DFT results

At the PBEsol level, Ca3NAs [Pm-3m] shows an electron effective mass of 0.23 m0. According to RPBE, sodium chromium oxide [C2/m] (remark: doubtful) has an electron effective mass of 1.21 m0.